{"compound": "ZrNi₄In", "space_group": "F4̄3m, No. 216", "method": "r²SCAN", "density of states within about 0.2 eV of the Fermi level [states/eV per atom]": 0.829, "Drude plasma energy (mean over directions) [eV]": 3.122, "resistivity times mean free path, ρλ (mean over directions) [10⁻¹⁶ Ω m²]": 12.09}
{"compound": "Ge₅Si₂C", "space_group": "Cmm2, No. 35", "method": "PBEsol", "density of states within about 0.2 eV of the Fermi level [states/eV per atom]": 0.082}